Simulation summary

When Na$_2$In$_2$GeS$_6$ (Cc) is calculated with r2SCAN, static, by perturbation theory, the maximum co-polarised NLO coefficient d in the static limit is 8.44 pm/V and the static Kurtz–Perry effective NLO coefficient d$_{KP}$ is 4.58 pm/V.
We ran r2SCAN, static, by perturbation theory on Rb$_3$TbI$_6$ (C2) and found that its maximum co-polarised NLO coefficient d in the static limit is 0.34 pm/V and its static Kurtz–Perry effective NLO coefficient d$_{KP}$ is 0.24 pm/V.
When Ba$_3$Sc$_4$O$_9$ (R-3m) is calculated with the static χ⁽²⁾, static, by perturbation theory, the maximum co-polarised NLO coefficient d in the static limit is 0.00 pm/V and the static Kurtz–Perry effective NLO coefficient d$_{KP}$ is 0.00 pm/V.
When ScP$_3$O$_9$ (scandium metaphosphate) (Cc) is calculated with r2SCAN, static, by perturbation theory, the maximum co-polarised NLO coefficient d in the static limit is 0.92 pm/V and the static Kurtz–Perry effective NLO coefficient d$_{KP}$ is 0.571 pm/V.
We ran r2SCAN, static, by perturbation theory on As$_4$Se$_5$ (P2$_1$) and found that its maximum co-polarised NLO coefficient d in the static limit is 16.04 pm/V and its static Kurtz–Perry effective NLO coefficient d$_{KP}$ is 9.04 pm/V.
We ran r2SCAN, static, by perturbation theory on RbMgSbO$_4$·6H$_2$O (Pmn2$_1$) and found that its maximum co-polarised NLO coefficient d in the static limit is 0.50 pm/V and its static Kurtz–Perry effective NLO coefficient d$_{KP}$ is 0.355 pm/V.
We ran r2SCAN, static, by perturbation theory on MgHgSi$_2$As$_4$ (I-4) and found that its maximum co-polarised NLO coefficient d in the static limit is 149.43 pm/V and its static Kurtz–Perry effective NLO coefficient d$_{KP}$ is 109.37 pm/V.
When rhabdophane-type samarium phosphate is calculated with the static χ⁽²⁾, static, by perturbation theory, the maximum co-polarised NLO coefficient d in the static limit is 0.00 pm/V and the static Kurtz–Perry effective NLO coefficient d$_{KP}$ is 0.00 pm/V.
We ran r2SCAN, static, by perturbation theory on Na3HfNbSi3O12 (Cc) and found that its maximum co-polarised NLO coefficient d in the static limit is 1.34 pm/V and its static Kurtz–Perry effective NLO coefficient d$_{KP}$ is 0.755 pm/V.
When AgAl3Sb2Te2 (P-4m2) is calculated with r2SCAN, static, by perturbation theory, the maximum co-polarised NLO coefficient d in the static limit is 54.23 pm/V and the static Kurtz–Perry effective NLO coefficient d$_{KP}$ is 39.69 pm/V.
We ran r2SCAN, static, by perturbation theory on RbNa2HoBr6 (C2) and found that its maximum co-polarised NLO coefficient d in the static limit is 0.08 pm/V and its static Kurtz–Perry effective NLO coefficient d$_{KP}$ is 0.05 pm/V.
When Ba5In4Te4S7 (Imm2) is calculated with r2SCAN, static, by perturbation theory, the maximum co-polarised NLO coefficient d in the static limit is 10.42 pm/V and the static Kurtz–Perry effective NLO coefficient d$_{KP}$ is 5.95 pm/V.